Calculated properties

Compound	Space group	Functional	Result
CaPt	P63/mmc	HSE06	theoretical energy band gap 0.00 eV
BaCrO2	P4/mmm, tetragonal	r2SCAN	maximum on-site magnetic moment 2.79 Bohr magnetons; saturation magnetic polarisation Js 0.00 T; ferromagnetic stabilization energy relative to the lowest competing magnetic order -215 meV per magnetic atom